Simulation summary

Calculations on gaseous POF (name: fluorooxophosphorus) with ωB97M-V//ωB97X-D3(BJ) yield an O 2p character of the orbital vacated on vertical ionization of 53 %, a P 3s character of the orbital vacated on vertical ionization of 22 %, a P 3p character of the orbital vacated on vertical ionization of 11 %, a F 2p character of the orbital vacated on vertical ionization of 10 %, a proportion of the orbital losing an electron on vertical ionization that is not described by the free atoms' occupied shells of 5 % and an rms radius of the orbital vacated by ionization without geometry relaxation of 1.4 angstrom.

With transition-state theory on rev-vdW-DF2//r2SCAN+rVV10, we obtain for hexanethiol adsorbed on bare Ru(0001) (1.01 nm² cell, gas at 10 Pa) (remark: this method missed its lab check on desorption) a common logarithm of the fraction of sites occupied by the intact molecule at equilibrium at 250 °C, disregarding reactions of 0.0.

Calculations on Si-site C at the coincidence heterointerface of CoSi<sub>2</sub>(111) (Si termination) with Ti(0001) (substituting on the most open Si site, one solute atom per 0.86 nm², matched at 7:12 surface cells, rotated by 10.9°, Ti strained by -2.2% and -2.2%) with r2SCAN (remark: not checked against measurements; an idealized interface, with no sites tried inside the Ti; the partner has distorted; the host has moments that may be an artifact; the interface was relaxed in a higher electronic state) yield an energy change on moving the solute from a substitutional site in bulk CoSi<sub>2</sub> to the segregation site of 0.01 eV.

Calculations on CN/CoAl(110) with mixed Al/Co termination with rev-vdW-DF2 yield a minimum bond length from adsorbed-species carbon to surface cobalt of 1.80 angstrom, a minimum bond length from adsorbed-species carbon to surface aluminum of 2.19 angstrom, a minimum bond length from adsorbed-species nitrogen to surface cobalt of 2.18 angstrom, a minimum bond length from adsorbed-species nitrogen to surface aluminum of 2.18 angstrom and a C-N bond length of the adsorbed species of 1.23 angstrom.

Calculations on the aqueous cleavage of the Sn-O bond of Sn(CH3)(OH)2-OSn(OH)2CH3 (a cluster model of a tin-oxo resist) by HBr (3 further explicit waters, etchant at 1 mol/L, its parts already together, a path on which the metal first binds the new group) with ωB97M-V/C-PCM//B3LYP-D4 (remark: this method missed its lab check; rough, as its top isn't a saddle; the metal has fewer neighbors than in many solids, so may react far more easily than its film; the metal may hold too few waters; ωB97M-V's barriers on metals are below measured ones; forms with a further bridge, which can be much lower, were left out) yield a largest free energy barrier at 25 °C measured from the reactants or any preceding minimum of 54.4 kJ mol⁻¹ and a log10 of the pseudo-first-order Eyring rate constant per bond in s⁻¹ at 25 °C and 1 mol/L preassociated etchant of 3.3.

Calculations on Ba-doped orthorhombic Pbcn HfO<sub>2</sub> with 3.12% of cation sites doped and charge-compensating O vacancies on 1.56% of O sites (ε<sub>xx</sub> = ε<sub>yy</sub> = -1% referred to the polar phase's (001) plane, this phase's own lowest-energy orientation, one SQS realization, Hf<sub>31</sub>BaO<sub>63</sub>) with r2SCAN+rVV10 (remark: not checked against measurements) yield a smallest of the three pseudocubic lattice parameters of 4.969 angstrom, a b<sub>pc</sub> (a<sub>pc</sub> ≤ b<sub>pc</sub> ≤ c<sub>pc</sub>) of 5.200 angstrom and a longest pseudocubic lattice constant of 5.658 angstrom.

Calculations on splitting of chemisorbed TaI<sub>4</sub> into adsorbed TaI<sub>3</sub> and an iodine adatom on Si-terminated TaSi<sub>2</sub>(10-12) with harmonic transition-state theory on rev-vdW-DF2 (remark: this method missed its lab check on barriers) yield a log10(k<sub>1</sub>/s⁻¹), forward step, T = 200 °C of 12.1, a log10(k<sub>1</sub>/s⁻¹), forward step, T = 300 °C of 12.1 and a log10(k<sub>1</sub>/s⁻¹), forward step, T = 400 °C of 12.1.

Calculations on the gas-phase dissociation FeCp2 → FeCp + Cp with r2SCAN-D4//ωB97X-D3(BJ) (remark: not checked against measurements; a ground state's spin is unsure) yield a BDE(0 K) of 4.57 eV.

With ωB97M-V//ωB97X-D3(BJ), we obtain for gaseous RuI(CO)⁻ (anion of: carbonyliodoruthenium) a spin multiplicity of the ground state of 3.

Calculations on a 5-layer stack of BN in Ab Bc Ab Ba Cb stacking (bottom-up stacking notation, uppercase anions) with r2SCAN+rVV10 yield a lattice const. (fixed to the 1L value) of 2.498 angstrom.

Calculations on La-doped layered hexagonal Ga<sub>0.75</sub>Sc<sub>0.25</sub>N (8.33% of cation sites, layers held flat) (fully relaxed, single Ga<sub>32</sub>Sc<sub>12</sub>La<sub>4</sub>N<sub>48</sub> SQS) with r2SCAN+rVV10 yield a N effective coordination number of 3.8 and an average bond length of N of 2.031 angstrom.

With transition-state theory on optB88-vdW//r2SCAN+rVV10, we obtain for the reaction [C2H5O]* + MoCl5 → Cl* + [C2H5O]MoCl4 at a full inhibitor layer of ethanol (bound by EtOH + OH* → C2H5O* + H2O; 3.4 per nm²) on a-MoO<sub>3</sub> surface (4.1 OH nm⁻²) representing the native oxide of molybdenum (surface cell area 1.46 nm², p = 10 Pa) (remark: not checked against measurements; from a constrained structure, not a true saddle; in the adsorbed product the ligand only bridges to the surface; one patch of a glass that a learned potential made; the products lie above the transition state; with estimated vibrations) a log10(r<sub>net</sub> / s⁻¹) per site at 250 °C, competing reactions neglected of 4.1, a log10(r<sub>net</sub> / s⁻¹) per site at 400 °C, competing reactions neglected of 4.1 and a log10(r<sub>net</sub> / s⁻¹) per site at 550 °C, competing reactions neglected of 3.9.

With a collision-limit estimate on ωB97M-V//PBE0-D3(BJ), we obtain for the gas-phase reaction AuMe(NH3) → AuMe + NH3 (remark: not checked against measurements) a log10 of an upper bound on the high-pressure rate constant in s⁻¹ at 200 °C of 3.6, a log10 of an upper bound on the high-pressure rate constant in s⁻¹ at 300 °C of 5.9 and a log10 of an upper bound on the high-pressure rate constant in s⁻¹ at 400 °C of 7.5.

With optB88-vdW//rev-vdW-DF2, we obtain for Ta(CH<sub>3</sub>OH)(NH<sub>2</sub>)* dissociation into Ta(NH<sub>2</sub>)* + CH<sub>3</sub>OH* on the nitrogen-terminated (10-11) surface of ε-TaN (remark: this method puts whole depositions too far uphill) a surface reaction energy ΔE, each adsorbate in its own cell of -0.16 eV.

With LAK on r2SCAN geometries, we obtain for an In atom (bonded to 4 O; to 5 O without the defect; 2.29 Å from the defect) at an O vacancy (charge 0; the missing O was bonded to 2 In and 1 Ga; nearest metals Ga at 1.4 Å, In at 1.7 Å, In at 2.3 Å, Ga at 3.3 Å and Zn at 3.8 Å) in low-density amorphous InGaZnO<sub>4</sub> (4.75 g/cm³) (remark: such values missed their lab check, which had only other elements; a learned potential made the glass) a ¹¹⁵In NQCC (C_Q) of -328 MHz.

With r2SCAN, we obtain for a nearest-neighbor V<sub>Hf</sub>–F<sub>O</sub> pair in polar orthorhombic HfO<sub>2</sub> (Pca2<sub>1</sub>) (energetically preferred configuration in each charge state) (remark: not checked against measurements) a relaxation volume of the defect with charge -3, electron chemical potential at the VBM of 7.3 Å3, a relaxation volume in charge state -3 with the Fermi level at the conduction band minimum of 1.9 Å3, a linear strain dependence of the formation energy under in-plane biaxial tension on (001), defect charge -3, Fermi level pinned at the valence band edge of -77 meV/% and a dE_f/dε (uniaxial stress ∥ [100], tensile ε > 0, q = -3, E<sub>F</sub> = E<sub>VBM</sub>) of 20 meV/%.

Calculations on an N atom (in N2; bonded to N, and to Ir of the surface) of reacted N2O (split into N2 (on Ir) and O (on Ir)) on Ir(111), with a quarter layer of O in fcc hollows (2×2) (coverage 0.98 per nm²) with r2SCAN+rVV10 (remark: other products may be lower) yield a d(N–N) of 1.11 angstrom, an adsorbate–surface N–Ir bond length of 1.94 angstrom and a Δz above the uppermost heavy atom of the adsorbate-free surface of 0.8 angstrom.

With PBE0-D3(BJ)//ωB97X-D3(BJ), we obtain for the gas-phase dissociation WO2(NEtMe)2 → WO(NEtMe)2 + O (remark: not checked against measurements) a BDE(0 K) of 7.15 eV.

With ωB97M-V//ωB97X-D3(BJ), we obtain for the gas-phase dissociation SF3Cl⁻ → SF2Cl + F⁻ (remark: not checked against measurements) a dissociation energy at 0 K of 2.70 eV.

Calculations on gaseous Zr(C14H24N)(C7H7) (C14H24N has SMILES Cc1c(C(C)(C)C)[n-]c(C(C)(C)C)c1C, C7H7 has SMILES C1=CC=C[CH-]C=C1) (from the crystal with space group P212121, 4 formula units per primitive cell) with rev-vdW-DF2 yield a permanent electric dipole moment (μ) of 2.91 D, an average zirconium–nitrogen bond length of 2.336 angstrom and an average zirconium–carbon bond length of 2.411 angstrom.

Calculations on the gas-phase DEA reaction CH<sub>2</sub>BrI + e⁻ → CH<sub>2</sub>Br⁻ + I with r2SCAN-D4//ωB97X-D3(BJ) (remark: not checked against measurements) yield a minimum energy thermochemically required for the reaction at 0 K of 1.28 eV.

With PBEsol ΔSCF on HSE06 geometries, we obtain for an O atom (bonded to 3 Al at 1.74 to 1.89 Å; 2.5 Å from the defect's centre; 5.1 Å into the amorphous Al2O3 from the interface) at an O vacancy (charge 0; 5.2 Å into the amorphous Al2O3 from the interface) in a stack of a-Al<sub>2</sub>O<sub>3</sub> on a-InGa<sub>3</sub>Zn<sub>2</sub>O<sub>8</sub> (remark: atoms' shifts narrowly missed their lab check; one small model of the interface) a ΔE<sub>B</sub>(O 1s) relative to the same atom in the defect-free system of -0.06 eV, an initial-state O 1s binding energy shift relative to the same atom in the defect-free structure of 0.25 eV and a core-hole screening contribution to the O 1s shift with respect to the same atom in the absence of the defect of -0.31 eV.

Calculations on an In atom (bonded to 6 O at 2.05 to 2.33 Å) in amorphous mixed oxide of indium, gallium and zinc in the atomic proportions 1:1:2 (no defects, quench #4) with HSE06 on r2SCAN geometries (remark: such values missed their lab check, which had only other elements; a learned potential made the glass) yield a ¹¹⁵In NQCC (C_Q) of -296 MHz.

Calculations on one Ru atom on a free-standing pristine WS<sub>2</sub> monolayer with the trigonal prismatic 1H structure (relaxed adsorption geometry) with r2SCAN+rVV10 (remark: this method missed its lab check) yield a normal distance to the central plane of the 2D layer of 2.72 angstrom.